{"compound": "freestanding Hf₀.₅Zr₀.₅O₂ membrane with (001) faces and 6 cation layers, derived from the polar oIII polymorph (Pca2_1)", "system": "c polar axis, Hf and Zr ordered in alternate planes, 1×2 lateral cell, 2 pairs of OH⁻ (positive face) and H⁺ (negative face), 1 Mg at Hf sites plus 1 O vacancy per 53 Å² cell, dopants in the surface cation layer of the negative face", "method": "r2SCAN on r2SCAN+rVV10 geometries", "remark": "the same calculation in r2SCAN+rVV10 missed its lab check; includes a lasting rearrangement of the host; the doped film is only metastable with the dopants in the middle; includes a rearrangement of a face with the dopants in the middle", "segregation energy relative to the film centre, negative if favourable [eV per Mg]": -1.017}